DFT results

According to DFT (r2SCAN), Cu substituting for Pd (site 3 of 3) in Fe6CoPd3Ni2 (P4mm) (16.7% Cu) has a lattice constant a of 2.655 Å, a lattice constant c of 21.11 Å, a mean distance from the doped site to its 12 nearest neighbours of 2.653 Å and a change in volume per atom of -1.245 %.